Within r2SCAN molecular dynamics, the recoil ejection of W from the surface of initially bare W(110), then modified (added O: 10.6 per nm²) (kick along the outward normal to the W atom, which has 10 W-W and 3 W-O bonds to the surface and lies 1.16 Å below the highest atom, 0.85 nm² cell at 0 K, one trajectory after a recoil of 17.97 eV) is found to have a magnetic moment within the W's atomic spheres (at 13.65 fs) of 0.00 μB, a magnetic moment within the W's atomic spheres (at 25.17 fs) of 0.78 μB, a magnetic moment within the W's atomic spheres (at 39.76 fs) of 1.17 μB, a magnetic moment within the W's atomic spheres (at 52.59 fs) of 0.40 μB, a magnetic moment within the W's atomic spheres (at 69.16 fs) of 1.39 μB and a magnetic moment within the W's atomic spheres (at 86.98 fs) of 2.97 μB.